First-principles data

crystal & case & theory & r‡(N–N), breaking bond [Å] & transition-state imaginary-mode wavenumber with immobile slab atoms, sign dropped [cm^-1] & q$_{ads}$(TS), net Bader charge [e] & ZPVE correction to the forward barrier height [eV] \\
\hline
the reaction (CH3)2NNH2* → N(CH3)2* + NH2* on Mo(110) precovered with 10.7 CO per nm² & 1.12 nm² cell & rev-vdW-DF2 & 2.05 & 388 & -0.13 & -0.14 \\